r2SCAN predicts that Re in bcc W at the Σ = 3 symmetric tilt boundary, GB plane (111), rotation axis [1-10] (most open W substitutional site, solute coverage 1/0.70 nm⁻²) (remark: this method missed its lab check) has an impurity segregation energy with respect to the substitutional position in bulk W (negative = attractive) of -0.25 eV.